{"formula": "low quartz (SiO₂)", "case": "(Hᵢ–C(O)) defect complex, C1 geometry, q = 0", "xc": "r2SCAN meta-GGA", "C–H bond length at the defect [Å]": 1.086, "total spin moment m_spin [μB]": 1}
{"formula": "bare Mo(110) surface", "case": "C atom (bonded to H, N and C, and to Mo of the surface; one of 2 alike) of intact adsorbed pyrrole, coverage 0.89 × 10¹⁴ cm⁻²", "xc": "r2SCAN+rVV10", "C–H bond length [Å]": 1.09, "C–N bond length [Å]": 1.47, "C–C bond length [Å]": 1.48, "C(adsorbate)-Mo(surface) bond distance [Å]": 2.20, "vertical distance above the highest heavy atom of the adsorbate-free surface [Å]": 2.1}
{"formula": "bare Rh(111) surface", "case": "C atom (in C6H5CoO; bonded to H, 2 C and Co; one of 5 alike) of the adsorbed product of the step CoCp(CO)2 → Co(C5H5)(CO)* + CO*, coverage 1.01 × 10¹⁴ cm⁻²", "xc": "r2SCAN+rVV10", "remark": "the product may have lower forms", "C–H bond length [Å]": 1.08, "C–C bond length [Å]": 1.42, "C–Co bond length [Å]": 2.05, "vertical distance above the highest heavy atom of the adsorbate-free surface [Å]": 4.0}
{"formula": "clean m-ZrO₂(-111)", "case": "C atom (bonded to H and 2 O, and to O of the surface) of intact adsorbed HCOOH, coverage 0.75 × 10¹⁴ cm⁻²", "xc": "r2SCAN+rVV10", "remark": "at best metastable, as a reacted form is lower", "C–H bond length [Å]": 1.10, "d_min(C–O) [Å]": 1.33, "longest C-O bond distance [Å]": 1.48, "C(adsorbate)-O(surface) bond distance [Å]": 1.41, "vertical distance above the highest heavy atom of the adsorbate-free surface [Å]": 0.9}
{"formula": "hydroxylated m-HfO₂(-111) slab with 2.3 singly coordinated and 2.3 bridge-bonded OH groups per nm² of surface", "case": "C atom (bonded to 2 H, C and Si) of intact adsorbed Si(nPr)Cl3, coverage 0.76 × 10¹⁴ cm⁻²", "xc": "r2SCAN+rVV10", "remark": "at best metastable, as a reacted form is lower", "C–H bond length [Å]": 1.09, "C–C bond length [Å]": 1.54, "C–Si bond length [Å]": 1.86, "vertical distance above the highest heavy atom of the adsorbate-free surface [Å]": 3.2}
{"formula": "bare Ir(111)", "case": "C atom (bonded to 3 H and N; one of 2 alike) of intact adsorbed HNMe2, coverage 0.98 per nm²", "xc": "r2SCAN+rVV10", "C–H bond length [Å]": 1.09, "C–N bond length [Å]": 1.48, "vertical distance above the highest heavy atom of the adsorbate-free surface [Å]": 3.0}
{"formula": "Si(100)-(2×1), with one OH and one H on each dimer, and every OH on the same side of the row", "case": "C atom (in C12H33HfN4; bonded to 3 H and C; C-C 1.53 Å; one of 3 alike) of reacted Hf(NEtMe)4 (turned into C12H33HfN4 (with H from the slab, on O)), coverage 0.42 per nm²", "xc": "r2SCAN+rVV10", "remark": "other products may be lower", "C–H bond length [Å]": 1.09, "vertical distance above the highest heavy atom of the adsorbate-free surface [Å]": 6.1}
{"formula": "clean β-Si₃N₄(0001) surface", "case": "C atom (in C4H11NSi; bonded to 3 H and Si) of reacted SiMe3(NMe2) (split into C4H11NSi (on N and Si), H (on N) and CH3 (on Si)), coverage 0.67 × 10¹⁴ cm⁻²", "xc": "r2SCAN+rVV10", "remark": "the surface is metastable, as it has a lower form; other products may be lower", "C–H bond length [Å]": 1.09, "C–Si bond length [Å]": 1.89, "vertical distance above the highest heavy atom of the adsorbate-free surface [Å]": 2.9}
{"formula": "O-precovered Ru(0001) (0.25 ML, hcp sites, 2×2)", "case": "C atom (bonded to H, 2 C and Ru; C-C 1.42 to 1.51 Å, C-Ru 2.21 Å; one of 3 alike) of intact adsorbed (benzene)(1,3-cyclohexadiene)ruthenium, coverage 0.99 × 10¹⁴ cm⁻²", "xc": "r2SCAN+rVV10", "C–H bond length [Å]": 1.09, "vertical distance above the highest heavy atom of the adsorbate-free surface [Å]": 3.1}
{"formula": "bare CoSi₂(111) slab whose topmost trilayer is Si–Co–Si", "case": "C atom (in C4H10AlO; bonded to 3 H and C; one of 2 alike) of reacted AlMe2(OiPr) (split into C4H10AlO (on Co and Si) and CH3 (on Si)), coverage 0.91 × 10¹⁴ cm⁻²", "xc": "r2SCAN+rVV10", "remark": "other products may be lower", "C–H bond length [Å]": 1.09, "C–C bond length [Å]": 1.51, "vertical distance above the highest heavy atom of the adsorbate-free surface [Å]": 3.6}
{"formula": "MgO(100) (clean surface)", "case": "C atom (in C5H7O2; bonded to 3 H and C; one of 2 alike) of reacted acetylacetone (enol) (split into C5H7O2 (on Mg) and H (on O)), coverage 0.71 × 10¹⁴ cm⁻²", "xc": "r2SCAN+rVV10", "remark": "other products may be lower", "C–H bond length [Å]": 1.09, "C–C bond length [Å]": 1.51, "vertical distance above the highest heavy atom of the adsorbate-free surface [Å]": 3.7}
{"formula": "gaseous triethylgallium (GaEt3)", "case": "C atom (bonded to 3 H and C; one of 3 alike), isolated molecule", "xc": "r2SCAN+rVV10", "C–H bond length [Å]": 1.09, "C–C bond length [Å]": 1.53}
{"formula": "(0001)-oriented α-Al₂O₃ with its surface hydroxylated to 15.3 bridging OH per nm²", "case": "C atom (in C2H5Al; bonded to 3 H and C) of the adsorbed product of the step O-H* + O-AlEt2* → (O)2AlEt* + C2H6 (earlier: AlEt3 monomer binds at O-H and loses Et as C2H6), coverage 0.73 × 10¹⁴ cm⁻²", "xc": "r2SCAN+rVV10", "remark": "the product may have lower forms", "C–H bond length [Å]": 1.09, "C–C bond length [Å]": 1.54, "vertical distance above the highest heavy atom of the adsorbate-free surface [Å]": 3.5}
{"formula": "bare amorphous InGaZnO4", "case": "C atom (in C6H15InN; bonded to 2 H and 2 C) of reacted (3-dimethylaminopropyl)dimethylindium (split into C6H15InN (on O) and CH3 (on In)), coverage 0.86 per nm²", "xc": "r2SCAN+rVV10", "remark": "one small patch, and a learned potential made the glass; other products may be lower", "C–H bond length [Å]": 1.09, "C–C bond length [Å]": 1.53, "vertical distance above the highest heavy atom of the adsorbate-free surface [Å]": 2.6}
{"formula": "gaseous tetrakis(tert-butoxo)tin (Sn(OtBu)4)", "case": "C atom (bonded to 3 H and C; one of 12 alike), one molecule in free space", "xc": "r2SCAN+rVV10", "C–H bond length [Å]": 1.09, "C–C bond length [Å]": 1.52}
{"formula": "bare W(110) surface", "case": "C atom (bonded to H, O and C, and to 2 W of the surface) of intact adsorbed MeCHO, coverage 0.88 × 10¹⁴ cm⁻²", "xc": "r2SCAN+rVV10", "C–H bond length [Å]": 1.17, "C–O bond length [Å]": 1.45, "C–C bond length [Å]": 1.52, "shortest C–W bond length to the surface [Å]": 2.29, "longest C–W(surf) bond length [Å]": 2.44, "vertical distance above the highest heavy atom of the adsorbate-free surface [Å]": 1.7}
{"formula": "pristine NiSi(010) in the Pnma setting with b as the smallest lattice parameter", "case": "C atom (bonded to H and 2 C, and to Si of the surface) of intact adsorbed MgCp2, coverage 0.89 × 10¹⁴ cm⁻²", "xc": "r2SCAN+rVV10", "remark": "the thin slab distorts; the surface is metastable, as it has a lower form; partly dissociated, with a bond stretched by over 18%; at best metastable, as a reacted form is lower", "C–H bond length [Å]": 1.09, "minimum C–C bond length [Å]": 1.46, "largest bonded C–C distance [Å]": 1.49, "C(adsorbate)-Si(surface) bond distance [Å]": 2.00, "vertical distance above the highest heavy atom of the adsorbate-free surface [Å]": 2.0}
{"formula": "bare Cu(111) surface", "case": "C atom (bonded to H, N and C; one of 2 alike) of intact adsorbed pyridine, coverage 1.14 × 10¹⁴ cm⁻²", "xc": "r2SCAN+rVV10", "C–H bond length [Å]": 1.09, "C–N bond length [Å]": 1.34, "C–C bond length [Å]": 1.38, "vertical distance above the highest heavy atom of the adsorbate-free surface [Å]": 2.9}
{"formula": "TiN(100) (clean surface)", "case": "C atom (bonded to H, 2 C and Hf; one of 5 alike) of intact adsorbed HfCp(NMe2)3, coverage 0.86 × 10¹⁴ cm⁻²", "xc": "r2SCAN+rVV10", "C–H bond length [Å]": 1.08, "minimum C–C bond length [Å]": 1.40, "largest bonded C–C distance [Å]": 1.42, "C–Hf bond length [Å]": 2.69, "vertical distance above the highest heavy atom of the adsorbate-free surface [Å]": 5.0}
{"formula": "gaseous tris(methylcyclopentadienyl)scandium (Sc(MeCp)3)", "case": "C atom (bonded to 3 H and C; one of 3 alike), one molecule in free space", "xc": "r2SCAN+rVV10", "C–H bond length [Å]": 1.09, "C–C bond length [Å]": 1.49}